DFT results

At the PBEsol ΔSCF on r²SCAN+rVV10 geometries level, a Hf atom (bonded to 4 N, and to 2 Si of the surface) of intact adsorbed Hf(NEtMe)4 on unpassivated silicon (100) in the p(2×2) tilted-dimer structure (adsorbate coverage of 0.42 per nm²) (remark: not checked against measurements; less sure, as electrons probably drifted into a level that the hole pulls down; less sure for a transition metal in a compound) shows a ΔBE(Hf 4f7/2) vs. Hf bonded to 4 N in Hf(NEtMe)4(g) of 0.93 eV.
At the r2SCAN level, platinum at the commensurate interface between Cu(111) and the Ta-terminated (0001) surface of trigonal Ta2N (solute coverage 1 atom per 0.72 nm², 13:9 coincidence cell, 13.9° rotation, Ta2N strained -1.2% and -1.2%) (remark: not checked against measurements; an idealized interface, with no sites tried inside the Ta2N; the conductor would break within itself first) shows a free-surface segregation energy of a solute from a substitutional site in bulk Cu to the Ta2N fracture surface (negative if bound) of -0.67 eV.